{"compound": "tetragonal La₂Au₂Al", "space_group": "P4/mbm, no. 127", "system": "V_Al×, pure-element reservoirs, 30-atom supercell", "method": "HSE06", "remark": "doubtful: it includes the strain energy of another functional's geometry", "formation energy [eV]": 1.27}